Computed values

Q: What does derived from G0W0 from r2SCAN (with r2SCAN's spin-orbit coupling added) give for Cs$_2$InBiH$_2$ (space group Imm2)?
A: The theoretical absolute deviation of the G0W0 bandgap with spin-orbit coupling from 1.7 eV is 0.21 eV.